Computed values

We ran r2SCAN+rVV10 on HF-exposed hydroxylated m-ZrO2(-111) (starting surface 4.5 bridging OH/nm², HF uptake 0.8 per nm²) (lateral cell area of 1.33 nm²) (remark: a rebuilt layer, which a real surface needn't reach; from a provisional projection) and found that its mean ICOHP of the intact back bonds to Zr before the modification (surface O bonded to 1 H of the added atoms) is -2.55 eV and its mean ICOHP of the intact back bonds to Zr after the modification (surface O bonded to 1 H of the added atoms) is -2.73 eV.